Simulation summary

Crystal; Space group; Method; net spin moment [μB per atom]
LaGa2Al2; I4/mmm, tetragonal; r2SCAN; 0.00
LaPd3Se4; Pm-3n, cubic; r²SCAN+rVV10; 0.00